Calculated properties

Crystal; Case; Method; Remark; log10 reaction rate (s⁻¹ per free site, from gas, 1 Torr, 25 °C); log10 reaction rate (s⁻¹ per free site, from gas, 1 Torr, 250 °C); log10 reaction rate (s⁻¹ per free site, from gas, 1 Torr, 600 °C); log10 of the forward rate constant (s⁻¹) at 25 °C, starting from the adsorbed reactant; log10 of the forward rate constant (s⁻¹) at 250 °C, starting from the adsorbed reactant; log10 of the forward rate constant (s⁻¹) at 600 °C, starting from the adsorbed reactant
SiO2(101) surface in the α-cristobalite phase with a silanol number of 4.9 OH/nm² (single silanols); "etch step (*O)3SiF + H2O(g) → (*O)2SiF(OH) + *OH (H2O breaking the Si-O back bond; biaxially strained by -4%), cell area 1.50 nm²"; transition-state theory on HSE06-D3(BJ)//r²SCAN+rVV10 with a ωB97M-V cluster correction; r2SCAN+rVV10 missed its lab check on barriers; -19.4; -10.3; -5.3; -19.2; -5.9; 1.2